| Compound | Symmetry | System | Theory | Remark | Result |
|---|---|---|---|---|---|
| BN | F-43m | B on N's site, charge -1, spin 1/2, about C3v symmetry, nucleus: B with 4 N at 1.56 to 1.57 Å, 4.02 Å from the atom with the most spin, mean of 3 alike | HSE06 | in a test radical the isotropic part was over 25% off the all-electron value | isotropic ¹¹B hyperfine coupling constant 9.66 MHz; ¹¹B anisotropic hyperfine constant b (A∥ = a + 2b) 1.59 MHz |
| (110)-oriented RuAl with Al(N(CH3)2)2F adsorbed on its Al/Ru-terminated surface | - | - | rev-vdW-DF2 | this method missed its lab check | energy of adsorption (negative = exothermic) -2.89 eV; ΔE_form, energy zero set by solid Al and CH4, NH3, HF and H2 gases -0.91 eV |
| baddeleyite (ZrO2) | - | Ge_Zr-Ge_Zr pair, charge +1, spin 1/2, about Ci symmetry, nucleus: O with 1 Ge at 1.85 Å and 2 Zr at 2.26 to 2.73 Å, with the most spin, mean of 2 alike | PBEsol on HSE06 geometries | - | isotropic ¹⁷O hyperfine constant A_iso -67.2 MHz; uniaxial hyperfine constant b of the oxygen-17 nucleus (A∥ = a + 2b) -70.0 MHz; ¹⁷O NQCC 6.69 MHz; N↑ − N↓ in the atom's Voronoi cell 0.451 electrons |
| amorphous GeS2 | - | one HF molecule, at one cell's bottleneck, centred 3.3 Å from the nearest atom of the undisturbed glass, closest contact H to S 2.70 Å | PBE0-D3(BJ) on r2SCAN+rVV10 geometries | not checked against measurements; a learned potential made the glass | permeation barrier (highest point on the lowest-barrier path through the glass, relative to the free gas) -0.21 eV; Ea for diffusion (highest transition state on the easiest route through the glass vs. the most stable site) 0.39 eV |